1. bilayer with PtS₂ on top of SnS: r2SCAN+rVV10 binding energy between the layers 19.8 meV/Å², interlayer separation 3.19 Å, interface dipole barrier 0.398 eV
2. bilayer with SiH on top of Sb₂Te₃: r2SCAN+rVV10 binding energy between the layers 8.68 meV/Å², interlayer separation 2.89 Å, interface dipole barrier -0.0227 eV
3. bilayer with HfS₂ on top of ZrSeS: r2SCAN+rVV10 binding energy between the layers 13.6 meV/Å², interlayer separation 3.32 Å, interface dipole barrier -0.0167 eV